Calculated properties

compound	case	functional	remark	energy offset from the mean O site, q = +1 [eV]
interstitial hydrogen in amorphous indium–gallium–tin–zinc oxide, In:Ga:Sn:Zn = 2:1:1:2	O-site average, local bonding environment 2 In/1 Ga/1 Zn	DFT (r2SCAN)	a learned potential made the glass; not checked against measurements	0.03
amorphous indium tin zinc oxide (In:Sn:Zn = 1:1:1 in atomic ratio) with interstitial hydrogen	averaged over all O with 2 Sn and 2 Zn nearest neighbours	DFT (r2SCAN)	a learned potential made the glass; not checked against measurements	0.22